DFT results

At the HSE06 level, interstitial P in h-BN (P63/mmc) (remark: a lower state may be missing; a further charge may be stable; this method missed its lab check) shows a highest stable charge q of 3 e and a lowest stable charge state of -2 e.